First-principles data

Compound  Symmetry  Method  Colour CIELAB (L*)  Colour CIELAB (a*)  Colour CIELAB (b*)  Colour CIELAB (C*)
tetragonal AuRh4La2Sb3  P-4m2, #115  r²SCAN  75  -3  1  3
Sr3Pt2Ge4  C2/m  r²SCAN  72  1  2  2
rhombohedral Ga3Pd4Mg  R-3m, #166  r²SCAN  74  18  12  21
Y3Rh4In7  C2/m  r²SCAN  81  -2  8  8